Formula  Space group  Theory  Remark  Mean electronic relative permittivity  Long-wavelength refractive index (mean over directions)
In2AlGaP3As  Cm  GGA-PBEsol  doubtful  10.92  3.305